Within ωB97M-V with measured sublimation enthalpies, the reaction Ir(C2H4)2(acac)(g) + 21/4 O2(g) → Ir(s) + 2 C2H4(g) + 4 CO2(g) + CO(g) + 7/2 H2O(g) (acac: acetylacetonate) (remark: this method missed its lab check) is found to have a ΔH_298K for the reaction of -22.10 eV.
a bilayer of HfSSe (Se-Hf-S from the bottom) on ZrS2 midway between AbC AcB and AbC BaC stacking (sites lettered from the bottom, anions in capitals, strained to a common lattice) was studied in RPA@PBEsol on r2SCAN+rVV10 geometries (remark: not checked against measurements; sensitive to the layer spacing, which this method didn't relax), where its ΔE vs. AbC AcB stacking equals 20.82 meV per unit cell.
Within HISS, a vacant O site near the interface of orthorhombic-phase Hf0.5Zr0.5O2(100) on amorphous Al2O3 (d = 2.3 Å from interface 1 into a-Al2O3, local coordination 3 × Al) (remark: one site in one model; a lower structure may be missing; the same calculation in HSE06 missed its lab check) is found to have a disproportionation energy U_eff for 2 D^q → D^(q+1) + D^(q−1), q = +1 of -1.00 eV.
gaseous As(NHMe)3 (name: tris(methylamino)arsine) was studied in ωB97M-V without VV10//ωB97X-D3(BJ), where its dipole moment equals 0.80 D.
Within r2SCAN with half a core hole, an O atom (neighbours Ga at 1.86 Å (which has 4 O), Zn at 1.95 Å (4 O), Zn at 1.97 Å (4 O)) in amorphous In-Ga-Zn-O (In:Ga:Zn = 2:2:1) (sample 5, generated by quenching, no defect introduced, smeared by 1 eV, energy axis anchored to the peak position measured for ZnO) (remark: not checked against measurements; a learned potential made the glass) is found to have a maximum cross-section σ_max of the 1st of 2 O K-edge absorption peaks of 1.01 Mb and an O K-edge absorption cross section at the 2nd of 2 peaks of 1.20 Mb.
Within rev-vdW-DF2, an ordered monolayer of the sulfonic acid C18H38O3S (R-SO3H → RSO3* + H*, R = octadecyl, H* on a surface anion) on uncoated rutile-phase SnO2(110) (remark: not checked against measurements; sensitive to the slab's thickness; a small difference, which magnifies errors; at one density or more, not every molecule is bonded to the surface) is found to have a ΔE per added molecule (3.11 → 4.66 molecules/nm², ΔE < 0 favorable) of -2.6 eV.
Within ωB97M-V//ωB97X-D3(BJ), an intermediate of the gas-phase ligand exchange ReF6 + TiCl4 → ReClF5 + TiCl3F (doublet, with both the old and the new bonds) (remark: not checked against measurements; strong spin-orbit coupling is left out) is found to have a H − H(separated reactants) at 298 K of 41.6 kJ mol⁻¹.
Within HSE06, interstitial H near the Si(001)/Si3N4 interface (host a-Si3N4, depth from interface 2: 1.5 Å, bonded neighbors: 1 N at q = +1, 1 Si at q = -1) (remark: one site in one model; one charge is only metastable; the H stays a proton, with its electrons on the stack's own atoms; this method missed its lab check) is found to have a thermodynamic transition level ε(+1/0) relative to the Si valence band maximum of 1.99 eV, a (+1/0) charge transition level below the CBM of Si of -0.87 eV, an E(+1/0) − E_V, with E_V of amorphous Si3N4 of 3.46 eV and a (+1/0) charge transition level below the CBM of amorphous Si3N4 of 0.98 eV.
the gas-phase reaction HfCp2Cl2 + cyclo[CH2SiH2CH2SiH2] → Hf(CH2SiH2CH2SiH2(cyclo[CHCHCHCHCH]))CpCl2 (second reactant: a molecular model of a carbosilane ring of two Si; surface modeled: a low-k organosilicate) was studied in ωB97X-D3(BJ) (remark: another of the model's groups binds in the highest saddle, which may lie too low), where its entropy of the singlet transition state relative to the separated reactants at 298 K and 1 bar equals -200.9 J/(mol K) and its ΔZPE‡ (singlet, relative to separated reactants) equals 5.7 kJ mol⁻¹.
Zr at the La position adjacent to a vacancy on the O sublattice in hexagonal La2O3 (space group P-3m1) (charge 0, spin 1/2, on the O site with 4 La at a mean 2.39 Å, about Cs symmetry, nucleus: Zr with 4 O at 2.06 to 2.24 Å, part of the defect and with the most spin) was studied in r2SCAN on HSE06 geometries (remark: this charge is never the stable one), where its atomic spin population (Voronoi partitioning) equals 0.084 electrons.
F at the O position adjacent to a vacancy on the Si sublattice in sinoite (Si2N2O) (charge -1, C1 symmetry, atom: the defect's F, with 1 Si as neighbours) was studied in r2SCAN, where its maximum eigenvalue of the atom's 3×3 on-site Hessian block (all other atoms frozen) equals 35.9 eV/Å², its on-site IFC (intermediate axis, other atoms fixed) equals 3.68 eV/Å² and its self-force constant along the softest principal axis with the rest of the lattice frozen equals 2.74 eV/Å².
Within optB88-vdW//rev-vdW-DF2, CoCp(CO)2 adsorbed on Co/Si-terminated CoSi(100) precovered with 15.4 H per nm² (surface cell area 1.56 nm²) (remark: the same calculation in rev-vdW-DF2 missed its lab check on clean surfaces) is found to have a ΔE_ads (negative for stable adsorption) of -1.49 eV and an adsorption energy difference from the bare surface (positive if weaker) of 0.78 eV.
Within PBEsol on HSE06 geometries, F at the O position adjacent to Y at the Zr position in ordered Hf0.5Zr0.5O2 (space group Pc) (polar orthorhombic phase, Hf and Zr in alternate (001) planes, charge +1, spin 1/2, on the O site with 1 Hf and 2 Zr at a mean 2.11 Å, about C1 symmetry, nucleus: Hf with 7 O at 2.09 to 2.24 Å, 2.12 Å from the atom with the most spin) (remark: a lower, rearranged state exists; the isotropic part lacks core polarization) is found to have a ¹⁷⁷Hf isotropic hyperfine parameter a_iso of -14.0 MHz and a ¹⁷⁷Hf dipolar HFC A_dip (A∥ = A_iso + 2A_dip) of -0.39 MHz.
Within HSE06 on r2SCAN geometries, an O atom (bonded to 4 In; 2.75 Å from the defect) at an O vacancy (charge 0; the missing O was bonded to 4 In; nearest metals In at 1.6 Å, In at 1.9 Å, In at 2.0 Å, In at 2.7 Å and In at 3.6 Å) in amorphous In-Ga-Zn oxide (In:Ga:Zn = 4:1:1) (remark: such values missed their lab check; a learned potential made the glass) is found to have a ¹⁷O NMR quadrupolar coupling parameter C_Q of -3.14 MHz.
Within ωB97M-V/C-PCM//B3LYP-D4, H3PO4 attack on a Ga(OH)2(H2O)-PH2 cluster representing GaP with Ga–P bond rupture in aqueous medium (2 additional explicit H₂O, etchant at 1 mol L⁻¹, path starting with binding of the new group at the metal center) (remark: this method missed its lab check; includes the metal's uptake of water; the metal may hold too few waters) is found to have a Gibbs free energy of the reactant complex relative to the separated reactants at 25 °C of -24.1 kJ mol⁻¹, a Gibbs free energy of the first transition state (Ga-O bond formation) relative to the separated reactants at 25 °C of 5.8 kJ mol⁻¹, a free energy of intermediate 1 (bond not yet cleaved, new ligand other than water bound to the metal) at 25 °C with respect to the separated reactants of -53.4 kJ mol⁻¹, a ΔG(TS2, 2 H transfers) vs. separated reactants at 25 °C of 13.8 kJ mol⁻¹, a G(INT2) − G(separated reactants) at 25 °C (bond intact, new non-aqua ligand on the metal) of -25.5 kJ mol⁻¹ and a Gibbs free energy change from the separated reactants to the product complex at 25 °C of -27.2 kJ mol⁻¹.
Within rev-vdW-DF2, the reaction Si(CH3)2(CHCH2)* → Si(CH3)2* + CH2CH* on Al/Cu-terminated θ-CuAl2(101) (remark: this method missed its lab check) is found to have a forward barrier E_a,fwd, referenced to the adsorbed reactant of 0.47 eV.
S at the O position adjacent to a vacancy on the Si sublattice in alpha-quartz SiO2 (defect charge +1, electron spin 1/2, point symmetry ~C1) was studied in HSE06 (remark: this charge is never the stable one), where its sum of O atomic spin populations equals 0.45 electrons, its sum of S atomic spin populations equals 0.53 electrons and its sum of Si atomic spin populations equals 0.01 electrons.
*H2O2 → *OOH + *H on CO*-precovered Rh(111), 9.9 CO* nm⁻² (surface cell area 1.01 nm²) was studied in harmonic transition-state theory on rev-vdW-DF2 (remark: this method missed its lab check on clean surfaces' barriers), where its log10 of the rate constant of the forward reaction in s⁻¹ at 200 °C equals 3.9, its log10 of the rate constant of the forward reaction in s⁻¹ at 300 °C equals 5.4, its log10 of the rate constant of the forward reaction in s⁻¹ at 400 °C equals 6.5 and its base-10 logarithm of the reaction probability per incident gas molecule at 300 °C, if not blocked by the layer equals -5.9.
Within ωB97X-D3(BJ), the post-reaction complex of the ligand exchange Al(CH3)2Cl + BCl3 → Al(CH3)Cl2 + BCl2CH3 in the gas phase (singlet state) is found to have a d(Al–C) for the bond broken by the reaction of 3.77 Å, a MBO(Al–C) for the bond broken during the reaction of 0.00, a d(B–Cl) for the bond broken by the reaction of 2.01 Å, a MBO(B–Cl) for the bond broken during the reaction of 0.72, an Al-Cl bond distance (bond that forms during the reaction) of 2.26 Å and an Al–Cl Mayer BO (bond made in the reaction) of 0.69.
Within HSE06, Al on Y's site next to Al on Y's site in cubic Y2O3 (space group Ia-3) (in its lowest form at each charge) (remark: the supercell may bias an open shell's anisotropy; unreliable, as a carrier is only weakly bound; not checked against measurements) is found to have a formation energy relative to the unstrained crystal at +1.5% hydrostatic volume strain, charge -1, Fermi energy at the valence band edge of 253 meV, a change in defect formation energy at +2% biaxial strain in the (001) plane, most favorable orientation, charge state -1, Fermi level at the VBM of 221 meV and a ΔE_form (+1% strain, uniaxial stress ∥ [110], q = -1, E_F at VBM, most stable orientation) of 0 meV.
The reaction AsH3(g) → AsH2* + H* (dissociative adsorption; AsH2 goes to the B atom and H to the Ge atom) at the two atoms of one dimer (bare Ge and bare B) on clean Ge(001)-2x1 (2.56 nm² surface cell) was studied in r2SCAN+rVV10, where its bond distance of the new As-B bond in the product state equals 2.09 Å and its bond distance of the new H-Ge bond in the product state equals 1.54 Å.
interstitial Ga near the interface of amorphous HfO2 on amorphous In3GaZn2O8 (3.5 Å into the amorphous HfO2 from interface 1, bonded to 5 O at charge +3, bonded to 1 Hf + 3 O at charge +1, Fermi level at the VBM of amorphous In3GaZn2O8, against α-Ga) was studied in r2SCAN (remark: one site in one model; not converged with the cell's size; not checked against measurements), where its ΔH_f (q = +3) equals -4.71 eV, its ΔH_f (q = +2) equals -2.28 eV and its ΔH_f (q = +1) equals -0.84 eV.
Fe GB diffusion in fcc Al (along the Σ7 (321)[-111] symmetric tilt GB) was studied in r2SCAN (remark: this method missed its lab check; metastable, as the host can rebuild around the defect), where its activation energy in the easiest direction minus the bulk value equals -0.47 eV and its minimum Q_gb plus segregation energy, relative to lattice diffusion equals -1.13 eV.
Within r2SCAN-D4/SMD//B3LYP-D4, the H2O + GeF2(OH)(OSiH3) reaction yielding SiH3(OH) + GeF2(OH)2 in water (1 M in pure H2O, no dissociation, no explicit solvent waters) (remark: checked against only a few measurements) is found to have a reaction free energy at 25 °C of -8.3 kJ mol⁻¹.
the antipolar Pbca phase of Hf0.75Zr0.25O2 with 3.12% Ti substitution on the cation sublattice (zero stress, one Hf23Zr8TiO64 special quasirandom structure (SQS)) was studied in HSE06 on r2SCAN+rVV10 geometries (remark: not checked against measurements), where its E − E_Pca2_1 equals -10.7 meV per formula unit.
A Ti interstitial defect in ordered In0.25Al0.75P (space group P-43m) (alloy with an ordered atomic arrangement) was studied in r2SCAN (remark: the spin is unsure; a lower state may be missing), where its Ti site-projected magnetic moment inside the PAW augmentation sphere, defect charge +1 equals 1.81 Bohr magnetons.
the reaction SiH3N(CH3)2* → N(CH3)2* + SiH3* on Si-terminated TaSi2(10-12) precovered with 11.8 Si per nm² (1.53 nm² cell) was studied in rev-vdW-DF2 (remark: this method missed its lab check on clean surfaces' barriers), where its forward barrier E_a,fwd, referenced to the adsorbed reactant equals 0.52 eV, its reverse reaction barrier with respect to separately adsorbed products equals 1.14 eV and its saddle-point energy with respect to the gaseous reactant equals -0.55 eV.
Within harmonic transition-state theory on r2SCAN+rVV10//rev-vdW-DF2, the reaction SiH4* + Cl* → SiH3* + HCl* on Ru/Si-terminated CsCl-type RuSi(110) precovered with 7.2 Cl per nm² (surface cell area 0.97 nm²) (remark: the same calculation in rev-vdW-DF2 missed its lab check on clean surfaces' barriers; the surface itself rearranges; the layer rearranges into a higher form than its reference, and a lower one may exist) is found to have a log10 of the forward reaction rate per site in s⁻¹ at unit coverages and 200 °C of 5.2, a log10 of the forward reaction rate per site in s⁻¹ at unit coverages and 300 °C of 6.7 and a log10 of the forward reaction rate per site in s⁻¹ at unit coverages and 400 °C of 7.6.
Within PBEsol on HSE06 geometries, Cd at the Ga position in beta-Ga2O3 (charge 0, spin 1/2, on the Ga site with 6 O at a mean 2.00 Å, about C1 symmetry, nucleus: Ga with 6 O at 1.94 to 2.03 Å, 2.02 Å from the atom with the most spin) (remark: the isotropic part lacks core polarization) is found to have a ⁶⁹Ga isotropic hyperfine coupling of -35.0 MHz and a dipolar hyperfine coupling T(⁶⁹Ga) (A∥ = A_iso + 2T) of 0.09 MHz.
Within HSE06, Pt at the Al position in AlN (charge -1, spin 1, about Cs symmetry, nucleus: Al with 4 N at 1.89 to 1.90 Å, 4.95 Å from the atom with the most spin) is found to have a ²⁷Al quadrupolar coupling constant of 1.36 MHz, a η of 0.04, an atomic spin population (Voronoi partitioning) of 0.007 electrons, a net s-electron spin within the atom's projector augmented-wave sphere of 0.002 electrons, a PAW-sphere p spin population of the atom of 0.003 electrons and a d-projected spin magnetization within the atom's PAW sphere of 0.001 electrons.
An O atom (bonded to 3 Al at 1.73 to 1.83 Å; 4.3 Å from the defect's centre; 3.1 Å into the amorphous Al2O3 from the interface) at an O vacancy (charge 0; 0.5 Å into the amorphous Al2O3 from the interface) in a stack of amorphous ZrO2/amorphous Al2O3 heterostructure was studied in HSE06 (remark: one small model of the interface), where its q_IAO(O) in the ground state equals -0.92 e.
Within rev-vdW-DF2, gaseous Tl(diglyme)(hfac) (from the crystal with space group Pnma, 4 formula units per primitive cell) is found to have a dipole moment of 6.21 D, a lowest harmonic frequency of 10 1/cm and a mean Tl-O bond length of 2.653 Å.